crystal, space group, case, functional, remark, result
aqueous-phase reaction of HF2⁻ with SiF3-Si(OH)3 (Si cluster model) that breaks the Si-Si bond, -, "1 M etchant, 3 more waters treated explicitly, associative channel", r²SCAN-D4/SMD//B3LYP-D4, this method missed its lab check, "overall free-energy barrier ΔG‡ (25 °C, largest climb from the reactants or any earlier minimum) 74.2 kJ mol⁻¹; decadic logarithm of the Eyring–Polanyi rate per bond in s⁻¹ at 25 °C with etchant at 1 mol dm⁻³ -0.2"
tetragonal BaTiO3, "P4mm, no. 99", Pt-on-Ti substitution, DD-RSH-CAM, "the perfect host is probably unstable at 0 K; spin-orbit coupling matters here, and is left out; less sure for a partly filled d or f shell; a charge may not be stable", ε(-/0) − E_v 2.74 eV; E_c − ε(-/0) 1.58 eV; ε(2-/-) − E_v 2.91 eV; E_c − ε(2-/-) 1.41 eV
GaN, "P6_3mc, no. 186", "Be replacing Ga at an edge-type threading dislocation with an a-type Burgers vector, Burgers vector 1/3⟨11-20⟩, line along [0001], glide plane (1-100), core structure: 8 ring, one defect per 10.4 Å of line", HSE06 on r²SCAN geometries, the same calculation in r2SCAN missed its lab check in Si, "E_b to the dislocation (E_b > 0 attractive), E_F − E_VBM = 0.65 eV 2.39 eV; E_b to the dislocation (E_b > 0 attractive), E_F − E_VBM = 2.84 eV 1.87 eV"
YAl3N4, "Cm, no. 8", "Be-on-Y substitution, atomically ordered alloy", DD-RSH-CAM, a further charge may be stable; this method missed its lab check, max. stable charge state q 1 e; minimum stable charge state -1 e
"HfO2(-111) (monoclinic, clean surface)", -, "C atom (in C4H9O; bonded to 3 H and C; one of 3 alike) of reacted tBuOH (split into C4H9O (on Hf) and H (on O)), coverage = 0.76/nm2", r²SCAN on r²SCAN+rVV10 geometries, other products may be lower, "ground-state Bader charge of C 0.00 e; Bader atomic charge q(C) in the core-hole final state, hole charge counted -1.09 e; number of electrons gained by the adsorbate on core-hole formation from Bader analysis, which overestimates the charge transfer 0.14; spread of the C 1s initial-state shifts across like atoms (highest minus lowest) 0.42 eV"
amorphous In-Ga-Zn oxide (In:Ga:Zn = 1:4:1), -, "O atom (bonded to 2 In, 1 Ga and 1 Zn; 3.21 Å from the defect) at an O vacancy holding one H (charge +1; as H on metal; the missing O was bonded to 2 Ga and 1 Zn; nearest metals Zn at 1.6 Å, Ga at 1.7 Å, Ga at 3.1 Å, Ga at 3.1 Å and Ga at 3.3 Å)", HSE06 on r²SCAN geometries, such values missed their lab check; a learned potential made the glass, ¹⁷O C_Q 1.86 MHz
"siloxane-bridged α-quartz SiO2(0001), bare", -, "Cl atom (bonded to Al; one of 3 alike) of intact adsorbed AlCl3, coverage = 0.70/nm2", r²SCAN+rVV10, -, r(Cl-Al) 2.10 Å; vertical offset Δz from the highest non-H atom of the pre-adsorption surface 2.7 Å
vitreous GeSe2, -, "reaction Se-Se + H2S → Se-SH + H-Se of one molecule with one Se-Se bond, at one 2.36 Å bond picked as typical, with the attacked Se bonded to 1 Se and 1 Ge, and the leaving Se to 1 Ge and 1 Se at an angle of 98° to the bond", r²SCAN on r²SCAN+rVV10 geometries, "barely checked against measurements; a learned potential made the glass; other bonds change too; probably about 0.2 eV too low, to judge by coupled cluster on molecules; the highest of 2 saddles", transition-state energy relative to the gas-phase molecule and pristine glass 2.04 eV; activation barrier ΔE‡ referenced to the molecule's most stable precursor state at the bond 1.95 eV
amorphous indium gallium zinc oxide with an atomic ratio of In:Ga:Zn = 4:2:3, -, "O vacancy holding one H (charge 0; as H on metal; the missing O was bonded to 1 In, 1 Ga and 2 Zn; nearest metals Zn at 1.8 Å, Ga at 1.9 Å, Zn at 2.1 Å, In at 2.6 Å and Zn at 3.3 Å)", DFT-r2SCAN, not checked against measurements; a learned potential made the glass; it may ionize in a larger cell; this form is never the stable one in HSE06, "square root of the second central moment of the full EPR spectrum due to In, Ga and H hyperfine interactions 103.0 mT; rms width of the whole ESR spectrum from In, Ga and H hyperfine coupling with the dominant nucleus omitted 47.2 mT; participation ratio (PR) of the spin density as a fraction of a roughly 170-atom cell 0.049"
zinc-blende GaP, F-43m, "N on P's site next to interstitial H, charge 0, spin 1/2, about C3v symmetry, nucleus: H with 1 N at 1.04 Å, part of the defect, 2.12 Å from the atom with the most spin", DFT-HSE06, -, ¹H A-tensor principal component of least magnitude 17.1 MHz; ¹H hyperfine parameter A_2 (principal values ordered by magnitude) -57.1 MHz; largest-magnitude eigenvalue of A(¹H) -57.1 MHz
bare (001)-oriented monoclinic ZrO2 surface, -, "etch step CF4(g) → CF3 (on 1 O and 1 Zr) + F (on 2 Zr) (CF4 breaking its C-F bond), 1.07 nm² surface cell", RPBE//r²SCAN+rVV10, "not checked against measurements; the surface is metastable, as it has a lower form", forward barrier from the adsorbed state 1.84 eV; ΔE_TS vs. isolated reactants 2.12 eV; ΔE‡_rev 3.91 eV; overall energy barrier (largest rise from any state to a later one) 2.12 eV
polar Pca2₁ phase of ZrO2 with 6.25 cat.% Ho and compensating vacancies on 1.56% of O sites, -, "zero stress, one Zr30Ho2O63 SQS supercell, best unconstrained minimum-energy path found for switching 32 f.u.", HSE06 on r²SCAN+rVV10 geometries, 4f levels left out, calculated energy gap (at the transition state) 5.23 eV
a free-standing (110) film of 6 cation layers cut from rutile (P42/mnm) SnO2, -, "2×1 cell, bare, doped with 2 Ga for Sn and 1 O vacancy per 43 Å² cell, dopants in the outermost cation layer", r²SCAN+rVV10, not checked against measurements, "solution energy (taking up β-Ga2O3 and giving off rutile SnO2) 0.325 eV per Ga; vacuum-level step change ΔΔE_vac (doped minus undoped, dopant side minus opposite side) 0.08 eV"
"threefold-coordinated Si with back bonds to one Ge, one O and one Si near the interface of HfO2/SiO2 on Si-strained Si0.5Ge0.5(001)", -, "0.4 Å into the Si0.5Ge0.5 from interface 4, the lower (001) face of Si0.5Ge0.5 against SiO2, total charge 0, reaction: Si-H + H2O → Si-OH + H2", r²SCAN + harmonic transition-state theory, one path at one site in one model; only H's modes are counted; no tunnelling; not checked against measurements, "forward-rate isotope ratio, H over D, at T = 125 °C 4.1; forward-rate isotope ratio, H over D, at T = 400 °C 2.5"
the reaction Ru(dmbd)(CO)3* → Ru(CO)3* + dmbd* on Al-terminated RuAl(100) precovered with 1.9 CH3CH(CH2)CH3 per nm², -, "1.61 nm² cell, dmbd: 2,3-dimethylbutadiene", rev-vdW-DF2, this method missed its lab check on clean surfaces' barriers; DFT didn't follow the whole path; the clean surface's value is doubtful, "transition-state destabilization relative to the clean surface, both energies referenced to the gas (positive = less stable) -0.16 eV"
"Si2Cl6 adsorbed on (100)-oriented, Co/Si-terminated CoSi after predeposition of 20.5 Co atoms per nm²", -, surface cell area 1.17 nm², rev-vdW-DF2, it may split as it lands, net Bader charge of the adsorbate -0.16 e; work-function difference between the surface with and without the adsorbate -0.84 eV; highest unscaled harmonic adsorbate frequency ω_max 560 cm⁻¹
amorphous indium gallium zinc oxide with an atomic ratio of In:Ga:Zn = 5:1:3, -, "Zn atom (neighbours O at 1.88, 1.97, 1.98 and 1.99 Å; nearest metal Zn at 3.03 Å), melt-quench model no. 5, without defects", HSE06 ΔSCF on r²SCAN geometries, not checked against measurements; a learned potential made the glass, "Zn 2p chemical shift in binding energy, referenced to the average of all Zn sites in the defect-free film -0.13 eV"
the reaction Ru(MeCp)2* → Ru(cyclo[C(CH2)CHCHCHCH])(MeCp)* + H* on Ru(0001) precovered with 7.5 NH per nm², -, 1.59 nm² cell, rev-vdW-DF2, this method missed its lab check on clean surfaces' barriers; the layer has a lower arrangement that the search missed, transition-state energy relative to the adsorbed reactant 0.96 eV
"monoclinic ZrO2 (P21/c) alloyed with Si and Ti at 3.12% and 3.12% of the metal sites, respectively", -, "stress-free, Zr30SiTiO64 SQS supercell, one configuration", DFT (LDA), not checked against measurements, direction-averaged optical permittivity 5.29
RhAl, "Pm-3m, no. 221", "Ar bound to the Rh vacancy, Ar with 8 Al and 6 Rh neighbors, including vacancy formation, chemical potentials from gaseous Ar and pure Rh", RPBE on rescaled r²SCAN geometries, not checked against measurements, energy of solution ΔE_sol (ZPE not included) 8.75 eV; solution energy with zero-point vibrational energy (ZPVE) evaluated at the r2SCAN level 8.79 eV
Mn_Si at the coincidence-site-lattice interface between Si-terminated CoSi2(111) and N-terminated wurtzite AlN(000-1), -, "area per solute 1.10 nm², supercell with 9:13 surface cells, rotation angle 13.9°, in-plane strains in AlN of 0.7% and 0.7%", DFT-r2SCAN, "this method missed its lab check; an idealized interface, with no sites tried inside the AlN; the conductor would break within itself first; includes a transfer of charge that parted faces wouldn't have", "Δ(2γ_int) per solute atom in the Rice-Wang model, solute on the AlN fracture surface (negative = embrittling) -0.88 eV; W_sep(segregated) − W_sep(clean) per unit area, solute on the AlN fracture surface -0.13 J/m²"
amorphous indium gallium zinc oxide with an atomic ratio of In:Ga:Zn = 1:2:1, -, "Ga atom (neighbours O at 1.88, 1.95, 1.99, 2.01 and 2.04 Å; nearest metal Ga at 2.96 Å; 1.82 Å from the defect) at an O vacancy (charge +1; the missing O was bonded to 3 Ga; nearest metals Ga at 1.8 Å, Ga at 1.9 Å, Ga at 2.2 Å, Zn at 2.8 Å and Ga at 3.5 Å)", DFT-r2SCAN, not checked against measurements; a learned potential made the glass; this method's Ga and In couplings were 30 to 70% too small in two measured radicals; the isotropic part lacks core polarization; this form is never the stable one in HSE06, A_iso(⁶⁹Ga) 84.0 MHz; ⁶⁹Ga hyperfine tensor principal component with the smallest absolute value 69.0 MHz; ⁶⁹Ga hyperfine principal value (intermediate in magnitude) 71.0 MHz; principal value of A(⁶⁹Ga) with the largest magnitude 113 MHz
amorphous indium gallium zinc oxide with an atomic ratio of In:Ga:Zn = 5:1:6, -, metal with a share of the trapped electrons at an O vacancy (charge 0), HSE06 on r²SCAN geometries, "such values missed their lab check, which had only other elements; a learned potential made the glass; some sites may ionize in a larger cell; some sites include a lasting rearrangement of the glass", mean magnitude of the ¹¹⁵In quadrupolar coupling constant C_Q over 26 sites where that atom is In 259 MHz; lowest absolute value of C_Q(¹¹⁵In) across 26 sites occupied by indium 86 MHz; largest absolute ¹¹⁵In quadrupole coupling constant C_Q among 26 sites where the atom is In 403 MHz; 1σ spread in the magnitude of C_Q(¹¹⁵In) across 26 In sites 81 MHz; 14-site mean of the magnitude of C_Q = eQV_zz/h for In-115 bound to 3 O 280 MHz; 9-site mean of the magnitude of C_Q = eQV_zz/h for In-115 bound to 4 O 238 MHz
C-type Y2O3, -, "Pd hopping between interstitial positions, path: the lowest for long-range travel, charge +2", DFT-PBEsol, a change of spin could lower the barrier; the supercell may bias an open shell's anisotropy; not checked against measurements, "ΔP_min, lowest principal value of the transition-state elastic dipole tensor less the orientational average of the ground-state one (P > 0 for expansion) -5.0 eV; ΔP_2 (ΔP_1 ≤ ΔP_2 ≤ ΔP_3), principal values of the saddle-point elastic dipole minus the orientation-averaged ground-state dipole, positive = expansive 5.4 eV; maximum eigenvalue of the elastic dipole difference P_saddle − ⟨P_gs⟩, with ⟨ ⟩ the average over orientations (positive = expansive) 8.3 eV"